DFT results

1. ruthenium(IV) oxide [P4_2/mnm], C hopping between interstitial positions, highest-energy TS for 3D migration, C neighbors: 2 O: r2SCAN (remark: run without spin, though r2SCAN would give the crystal moments) QTAIM atomic charge q(C) 1.47 e, QTAIM atomic basin volume of C 4.1 Å^3
2. hydroxylated β-Ga2O3(010) surface with 5.8 terminal and 5.8 bridging OH groups per nm², C atom (in C5H5Mg; bonded to H, 2 C and Mg; one of 5 alike) of the adsorbed product of the step O-H* + MgCp2 → O-Mg(C5H5)* + CpH, coverage 0.73 × 10¹⁴ cm⁻²: r2SCAN on r2SCAN+rVV10 geometries (remark: the product may have lower forms) net Bader charge of the carbon atom in the ground state -0.15 e, Bader charge of C with the core hole (hole charge included) -1.28 e, gain in QTAIM electron population of the adsorbate due to the core hole (exaggerates the charge transfer) 0.10, initial-state C 1s CLS range over like atoms (max − min) 0.15 eV
3. bare, unpassivated (110) RuAl, C atom (bonded to 3 C and Ru; C-C 1.43 to 1.52 Å, C-Ru 2.23 Å) of intact adsorbed (2,4-dimethylpentadienyl)(ethylcyclopentadienyl)ruthenium, coverage 1.00 × 10¹⁴ cm⁻²: r2SCAN on r2SCAN+rVV10 geometries (remark: partly dissociated, with a bond stretched by over 18%) net Bader charge of the carbon atom in the ground state -0.02 e, Bader charge of C with the core hole (hole charge included) -1.07 e, gain in QTAIM electron population of the adsorbate due to the core hole (exaggerates the charge transfer) 0.92
4. adsorbate-free Pd(111), C atom (in C2H5Zn; bonded to 2 H, C and Zn) of the adsorbed product of the step ZnEt2 → ZnEt* + Et*, coverage 0.95 × 10¹⁴ cm⁻²: r2SCAN on r2SCAN+rVV10 geometries (remark: the product may have lower forms) net Bader charge of the carbon atom in the ground state -0.30 e, Bader charge of C with the core hole (hole charge included) -1.11 e, gain in QTAIM electron population of the adsorbate due to the core hole (exaggerates the charge transfer) 0.65
5. bare InP(110), C atom (bonded to 3 H and N; one of 8 alike) of intact adsorbed Hf(NMe2)4, coverage 0.68 per nm²: r2SCAN on r2SCAN+rVV10 geometries net Bader charge of the carbon atom in the ground state 0.31 e, Bader charge of C with the core hole (hole charge included) -0.80 e, gain in QTAIM electron population of the adsorbate due to the core hole (exaggerates the charge transfer) 0.18, initial-state C 1s CLS range over like atoms (max − min) 0.45 eV
6. β-Si3N4(0001) with 6.0 NH2 and 6.0 NH per nm², C atom (in a molecule with no bond to the surface; bonded to O and 2 C; one of 2 alike) of intact adsorbed 2,2,6,6-tetramethyl-3,5-heptanedione (enol), coverage 0.67 per nm²: r2SCAN on r2SCAN+rVV10 geometries net Bader charge of the carbon atom in the ground state 0.83 e
7. (0001)-oriented hexagonal La2O3 with a hydroxylated surface carrying 10.0 OH sites per nm², C atom (in C5H7O2; bonded to O and 2 C; one of 2 alike) of reacted acetylacetone (enol) (split into C5H7O2 (on La) and H (on O)), coverage 0.83 × 10¹⁴ cm⁻²: r2SCAN on r2SCAN+rVV10 geometries (remark: one of several forms of this termination; the surface is metastable, as it has a lower form; other products may be lower) net Bader charge of the carbon atom in the ground state 0.81 e, initial-state C 1s CLS range over like atoms (max − min) 0.08 eV
8. bare amorphous Al2O3, C atom (in CH3; bonded to 3 H, and to Al of the surface) of reacted SiMe3(NMe2) (split into C4H12NSi (on Al and O) and CH3 (on Al)), coverage 0.90 per nm²: r2SCAN on r2SCAN+rVV10 geometries (remark: one small patch, and a learned potential made the glass; other products may be lower) net Bader charge of the carbon atom in the ground state -0.70 e, Bader charge of C with the core hole (hole charge included) -1.34 e, gain in QTAIM electron population of the adsorbate due to the core hole (exaggerates the charge transfer) 0.16
9. 4H-silicon carbide [P6_3mc], Mg_Si-O_i complex, 4H polytype, charge -2, on the Si site with 4 C at 1.88 to 1.89 Å and the C site with 4 Si at 1.88 to 1.90 Å, atom: C with 1 O at 1.42 Å, 2 Si at 1.76 Å and 1 Mg at 2.18 Å, 1.4 Å from the defect: r2SCAN net Bader charge on C in the ground state -1.46 e, Δq_Bader(C) relative to the pristine bulk 1.27 e
10. bare m-HfO2(001) surface, C atom (bonded to 3 H and Si; one of 3 alike) of intact adsorbed SiMe4, coverage 0.95 × 10¹⁴ cm⁻²: r2SCAN on r2SCAN+rVV10 geometries (remark: the surface is metastable, as it has a lower form) net Bader charge of the carbon atom in the ground state -0.70 e, Bader charge of C with the core hole (hole charge included) -1.36 e, gain in QTAIM electron population of the adsorbate due to the core hole (exaggerates the charge transfer) 0.07, initial-state C 1s CLS range over like atoms (max − min) 0.16 eV
11. amorphous SiO2 surface at a coverage of 4.1 OH per nm², C atom (in C2H5OSi; bonded to 2 H, O and C) of the adsorbed product of the step O-H* + (O)2Si(OEt)2* → (O)3Si(OEt)* + EtOH (earlier: Si(OEt)4 binds at O-H and loses OEt as EtOH, then the grafted group loses OEt as EtOH to another O-H), coverage 0.69 × 10¹⁴ cm⁻²: r2SCAN on r2SCAN+rVV10 geometries (remark: one small patch, and a learned potential made the glass; the surface is metastable, as it has a lower form; the product may have lower forms) net Bader charge of the carbon atom in the ground state 0.58 e, Bader charge of C with the core hole (hole charge included) -0.55 e, gain in QTAIM electron population of the adsorbate due to the core hole (exaggerates the charge transfer) 0.10
12. bare C54-TiSi2(001), C atom (bonded to H and 2 C; one of 4 alike) of intact adsorbed RuCp2, coverage 0.64 per nm²: r2SCAN on r2SCAN+rVV10 geometries (remark: the thin slab distorts; the surface is metastable, as it has a lower form; partly dissociated, with a bond stretched by over 18%; a bond of the surface opens) net Bader charge of the carbon atom in the ground state -0.21 e, gain in QTAIM electron population of the adsorbate due to the core hole (exaggerates the charge transfer) 0.62, initial-state C 1s CLS range over like atoms (max − min) 0.51 eV
13. bare, unpassivated (10-10) GaN, C atom (bonded to 3 H and C; C-C 1.53 Å; one of 3 alike) of intact adsorbed SiH3(NiPr2), coverage 1.01 × 10¹⁴ cm⁻²: r2SCAN on r2SCAN+rVV10 geometries (remark: at best metastable, as a reacted form is lower) net Bader charge of the carbon atom in the ground state -0.03 e, Bader charge of C with the core hole (hole charge included) -1.13 e, gain in QTAIM electron population of the adsorbate due to the core hole (exaggerates the charge transfer) 0.15, initial-state C 1s CLS range over like atoms (max − min) 0.13 eV
14. adsorbate-free Pt(111), C atom (in C9H15Pt; bonded to 2 H and C, and to Pt of the surface) of the adsorbed product of the step Pt(MeCp)Me3 → C9H15Pt* + H* (Pt(MeCp)Me3 dissociates at a C-H bond of the ring's methyl), coverage 0.94 × 10¹⁴ cm⁻²: r2SCAN on r2SCAN+rVV10 geometries (remark: the program warned about the relaxation's electronic state; the product may have lower forms) net Bader charge of the carbon atom in the ground state -0.01 e, Bader charge of C with the core hole (hole charge included) -1.07 e, gain in QTAIM electron population of the adsorbate due to the core hole (exaggerates the charge transfer) 0.84
15. Ru(0001)-(1×1)-H with H in all fcc hollows, C atom (in C12H33HfN4, which has no bond to the surface; bonded to 2 H, N and C; C-N 1.46 Å, C-C 1.51 Å) of reacted Hf(NEtMe)4 (turned into C12H33HfN4 (with H from the slab, with no bond to the surface)), coverage 0.63 × 10¹⁴ cm⁻²: r2SCAN on r2SCAN+rVV10 geometries (remark: other products may be lower) net Bader charge of the carbon atom in the ground state 0.35 e
16. adsorbate-free Al(111), C atom (in C6H18N3Sn; bonded to 3 H and N; one of 6 alike) of reacted Sn(NMe2)4 (split into C6H18N3Sn (on Al) and C2H6N (on Al)), coverage 0.91 × 10¹⁴ cm⁻²: r2SCAN on r2SCAN+rVV10 geometries (remark: other products may be lower) net Bader charge of the carbon atom in the ground state 0.30 e, Bader charge of C with the core hole (hole charge included) -0.80 e, gain in QTAIM electron population of the adsorbate due to the core hole (exaggerates the charge transfer) 0.58, initial-state C 1s CLS range over like atoms (max − min) 0.29 eV